Crystal, Symmetry, System, Method, Result
CaCl₂, "R3̄m, No. 166", "sheet, 1 monolayer", HSE06@PBE, IP 9.2 eV
InCu3O2, R-3m, "(0001) surface, 6.5 Å film", PBEsol+D3(BJ), conduction band minimum below the vacuum level 3.9 eV
Mo₂W, "P3̄m1, No. 164", -, WC, D(E) averaged from about 0.4 eV below to about 0.4 eV above EF 0.615 states/eV per atom
Heusler AlRu₂Ti, "Fm3̄m, No. 225", -, DFT-PBEsol, E_form -0.7 eV per atom
MnP-type PtGe(100) surface, -, 5.7 Å thick, DFT-r2SCAN, electron work function 5.1 eV
V₂Ti₂HfN₅(001) surface, "Immm, No. 71", 15.0 Å thick, PET-MAD-S 1.6 (machine-learned potential), E_surf 3.0 J m-2
GeSnSi2O8, P2/m, -, DFT-r2SCAN, effective mass of electrons 0.33 m_e
Zr₆C₂PN, "R3, No. 146", -, PET-OMAD-S (machine-learned potential), volume per atom 16 A^3/atom